DFT results

1. amorphous In-Ga oxide (In:Ga = 1:2), O atom (of a hydroxyl; neighbours In at 2.14 Å (which has 5 O), In at 2.30 Å (5 O), Ga at 2.34 Å (6 O); H at 0.998 Å; 1.0 Å from the defect) at interstitial H (charge -1; as a hydroxyl; nearest metals In at 2.5 Å, In at 2.5 Å, In at 2.5 Å, Ga at 2.9 Å and Ga at 3.1 Å): LAK ΔSCF on r2SCAN geometries (remark: a learned potential made the glass; metals trap two of the electrons, and in HSE06 such forms are almost never as stable as charge +1; includes a lasting rearrangement of the glass; without the cell's charged background, about 0.2 eV higher per unit of positive charge) ΔEB(O 1s) with respect to the pristine-film O average 0.86 eV
2. amorphous Al2O3 film on amorphous SiO2, O atom (bonded to 1 Si at 1.63 Å and 2 Al at 1.84 to 2.15 Å; 2.7 Å from the defect's centre; 0.3 Å into the amorphous SiO2 from the interface) at an O vacancy with added 2 H (charge 0; 1.3 Å into the amorphous Al2O3 from the interface) in a stack: r2SCAN ΔSCF on HSE06 geometries (remark: atoms' shifts narrowly missed their lab check; one small model of the interface) ΔBE (O 1s, same atom, with defect minus without) -0.29 eV
3. fluorinated anatase TiO2(101), with 5.2 terminal F and 5.2 bridging F per nm², O atom (in Cl2MoO2; bonded to Mo) of reacted MoO2Cl2 (turned into Cl2FMoO2 (with F from the slab, on F and Ti)), surface coverage 0.86 nm⁻²: r2SCAN ΔSCF on r2SCAN+rVV10 geometries (remark: not checked against measurements; other products may be lower) ΔBE(O 1s) vs. O bonded to Mo in MoO2Cl2(g) 0.19 eV, O 1s CLS in the initial-state approximation, relative to O bonded to Mo in isolated MoO2Cl2 molecules 1.75 eV, final-state component ΔE_final of the O 1s shift from O bonded to Mo in MoO2Cl2 gas -1.56 eV
4. amorphous In-Ga-Zn oxide (In:Ga:Zn = 1:2:1), O atom (neighbours Ga at 1.82 Å (which has 4 O), Ga at 1.87 Å (4 O), In at 2.27 Å (6 O); 2.66 Å from the defect) at an O vacancy (charge +2; the missing O was bonded to 2 Ga and 1 Zn; nearest metals Ga at 2.5 Å, Zn at 2.7 Å, Ga at 2.7 Å, Ga at 2.9 Å and Ga at 3.1 Å): r2SCAN ΔSCF (remark: not checked against measurements; a learned potential made the glass; without the cell's charged background, about 0.2 eV higher per unit of positive charge) ΔEB(O 1s) with respect to the pristine-film O average 0.53 eV